Simulation summary

formula	symmetry	theory	plasma frequency ωp [eV]	Fermi-surface rms average of vF [×10⁵ m/s]	product of resistivity and mean free path [×10⁻¹⁶ Ω m²]	min. plasma freq. [eV]	largest intraband plasma frequency [eV]	ρ0λ along the best axis [×10⁻¹⁶ Ω m²]
AuCu3La3	Imm2, orthorhombic	r²SCAN	3.05	3.42	19.5	2.73	3.52	15.7